Computed values

ordered PbZr₀.₅Ti₀.₅O₃ in I4mm, vanadium substitutional on zirconium, site fraction 1/4 by DFT-PBE => M_tot per cell 1 μ_B, largest local magnetic moment (spin contribution) 1.006 μ_B
NaSnSb in P63mc, Se substituting for Sb, 1 in 8 by LAK (remark: doubtful) => M_tot per cell 0.111 μ_B, largest local magnetic moment (spin contribution) 0.017 μ_B
zinc chromite (ZnCr₂O₄) in I4₁/amd, hydrogen substitutional on oxygen, site fraction 1/16 by DFT-PBE => M_tot per cell 1 μ_B, largest local magnetic moment (spin contribution) 3.030 μ_B
ordered Hf₀.₅Zr₀.₅GeO₄ in I4̄, bismuth substitutional on germanium (site 1 of 2), site fraction 1/4 by revPBE => M_tot per cell 0.958 μ_B, largest local magnetic moment (spin contribution) 0.171 μ_B
ordered W₀.₅Mo₀.₅O₃ in P4mm, neutral missing molybdenum atom, supercell size: 32 atoms by rev-vdW-DF2 (remark: doubtful: the moment doesn't fit the electron count, so bands are partly filled on this k-mesh) => M_tot per cell 0.890 μ_B, largest local magnetic moment (spin contribution) 0.129 μ_B
chalcopyrite lithium indium telluride in I4̄2d, neutral antisite lithium on the indium sublattice, supercell size: 32 atoms by DFT-PBEsol => M_tot per cell 0.011 μ_B, largest local magnetic moment (spin contribution) 0.001 μ_B
α-quartz silica, nitrogen substitutional on oxygen, site fraction 1/18 by WC => M_tot per cell 1 μ_B, largest local magnetic moment (spin contribution) 0.817 μ_B
lead oxalate (PbC₂O₄) in P1̄, nitrogen substitutional on carbon (site 1 of 2), site fraction 1/8 by rev-vdW-DF2 => M_tot per cell 0.999 μ_B, largest local magnetic moment (spin contribution) 0.263 μ_B
ordered KTa₀.₅Nb₀.₅O₃ in Fm3̄m, neutral missing oxygen atom, supercell size: 30 atoms by DFT-PBEsol (remark: doubtful: the moment doesn't fit the electron count, so bands are partly filled on this k-mesh) => M_tot per cell 1.019 μ_B, largest local magnetic moment (spin contribution) 0.255 μ_B
ordered In₀.₅Ga₀.₅AlO₃ in R3, lead substitutional on aluminum (site 2 of 2), site fraction 1/8 by DFT-r2SCAN => M_tot per cell 1 μ_B, largest local magnetic moment (spin contribution) 0.250 μ_B
HfTi2VO8 in Pm, neutral O vacancy (site 8 of 8), 24-atom cell by PBEsol+U => M_tot per cell 2.001 μ_B, largest local magnetic moment (spin contribution) 1.001 μ_B
TaIrO₄ in Pmn2₁, vanadium substitutional on tantalum, site fraction 1/4 by HSE03 => M_tot per cell 2 μ_B, largest local magnetic moment (spin contribution) 1.440 μ_B
α-silicon nitride, carbon substitutional on nitrogen (site 4 of 4), site fraction 1/16 by DFT-PBEsol => M_tot per cell 1 μ_B, largest local magnetic moment (spin contribution) 0.355 μ_B
ordered InTe₀.₅Se₀.₅ in P6₃mc, lead substitutional on indium (next to 1 In and 3 Te), site fraction 1/16 by r²SCAN+D3(BJ) (remark: doubtful: the moment doesn't fit the electron count, so bands are partly filled on this k-mesh) => M_tot per cell 0.770 μ_B, largest local magnetic moment (spin contribution) 0.118 μ_B
Sn2PtS4Se2 in P3m1, Bi substituting for Se (next to 3 Pt), 1 in 8 by DFT (LDA) (remark: doubtful) => M_tot per cell 0.000 μ_B, largest local magnetic moment (spin contribution) 0.000 μ_B
CsCu₂I₃ in Cmcm, tellurium substitutional on iodine (5-fold site), site fraction 1/12 by RPBE+D3 => M_tot per cell 1 μ_B, largest local magnetic moment (spin contribution) 0.241 μ_B
InGa3S4 in P3m1, neutral Ga vacancy (site 1 of 3), 32-atom cell by r²SCAN+D4 => M_tot per cell 0.937 μ_B, largest local magnetic moment (spin contribution) 0.083 μ_B
ordered In₀.₅Al₁.₅O₃ in R3, neutral missing aluminum atom (site 2 of 3), supercell size: 40 atoms by RPBE+D3 => M_tot per cell 3 μ_B, largest local magnetic moment (spin contribution) 0.235 μ_B
CdZnSnO₄ in Imma, neutral antisite cadmium on the tin sublattice, supercell size: 28 atoms by revTPSS (remark: doubtful: the moment doesn't fit the electron count, so bands are partly filled on this k-mesh) => M_tot per cell 0.807 μ_B, largest local magnetic moment (spin contribution) 0.110 μ_B
luzonite-type In₀.₂₅Ga₀.₇₅As, neutral native arsenic interstitial, supercell size: 32 atoms by DFT-r2SCAN => M_tot per cell 1 μ_B, largest local magnetic moment (spin contribution) 0.145 μ_B
GeSi2 in P3m1, As substituting for Si (next to 4 Si), 1 in 16 by DFT-PBEsol (remark: doubtful: the moment doesn't fit the electron count, so bands are partly filled on this k-mesh) => M_tot per cell 0.556 μ_B, largest local magnetic moment (spin contribution) 0.027 μ_B
In₃GaAl₂N₆ in P3m1, silicon substitutional on nitrogen (next to 3 Al and 1 In), site fraction 1/18 by DFT-PBE => M_tot per cell 0.996 μ_B, largest local magnetic moment (spin contribution) 0.193 μ_B
Pb₂AlTaO₆ in P4/mmm, tungsten substitutional on tantalum, site fraction 1/4 by MS2 (remark: doubtful: the moment doesn't fit the electron count, so bands are partly filled on this k-mesh) => M_tot per cell 0.777 μ_B, largest local magnetic moment (spin contribution) 0.476 μ_B
theophrastite (H₂NiO₂), neutral missing nickel atom, (0001)-oriented, in-plane biaxial strain of +0.75%, supercell size 45 atoms by rev-vdW-DF2 => M_tot per cell 14 μ_B, largest local magnetic moment (spin contribution) 1.535 μ_B